Calculated properties

When KCuGeS3 in C2/c (temperature: 300) is calculated with Boltzmann equation in r2SCAN, the average lattice thermal conductivity at 300 K (r2SCAN) is 1.25 W/mK, the smallest principal value of the lattice thermal conductivity tensor at 300 K from the Boltzmann transport equation with r²SCAN is 0.49 W/mK, the max/min LTC anisotropy at 300 K (DFT-r2SCAN + BTE) is 3.39, the mean relative spectral width of the phonon modes at 300 K from Boltzmann transport theory at the r²SCAN level is 3.08 % and the off-diagonal fraction κOD/κL at 300 K (BTE, r2SCAN) is 20.65 %.

We ran r2SCAN+rVV10 on Ir3Ge2Te in Pnma and found that its atomic volume is 16.8 Å^3/atom.